Sn2OF2 in C2/m, -0.5% biaxial strain in the (001) plane by r2SCAN+rVV10 → mean electron mass 0.77 m_e
MnFe in Pm-3m, -3% uniaxial strain along [111] by WC → density of states within about 0.2 eV of the Fermi level 1.128 states/eV per atom, mean Fermi velocity 3.049 10⁵ m/s, spin polarisation near the Fermi level 56.04 %, largest spin moment on one atom 1.594 μB
ordered Hf0.5Zr0.5Se2 in P-3m1, +2.25% biaxial strain in the (0001) plane, other dimensions held by PET-OMat-S+D3(BJ) (machine-learned potential) (remark: without LO-TO splitting) → top optical phonon 250 cm-1
ordered Sr0.5Ca0.5Zr0.5Ti0.5O3 in P4/n, +2.4% uniaxial strain along [110], other dimensions held by GGA-PBE → energy relative to the unstrained cell 5.622 meV/atom, uniaxial stress, positive in tension 6.019 GPa
Sn3C2 in Imm2 by rev-vdW-DF2 → energy of formation 0.9 eV/atom
SnZn4O5 in R3m by r²SCAN (remark: doubtful: it includes the strain energy of another functional's geometry) → energy of formation -1.5 eV/atom
Ca3Cu2O4Cl2 in I4/mmm by GGA-PBEsol (remark: doubtful) → density of states within about 0.4 eV of the Fermi level 0.148 states/eV per atom
β-Ge3N4 in P63/m by GGA-PBEsol → lattice constant a 8.050 Å, lattice constant c 3.082 Å, density 5.258 g/cm³, mean distance to the nearest neighbour 1.836 Å, shortest distance from Ge to its first shell of neighbours 1.833 Å, longest distance from Ge to its first shell of neighbours 1.848 Å; vs expt.: a = 8.038, c = 3.074 Å (β); Ge3N4 (phase not stated): density = 5.2 g/cm³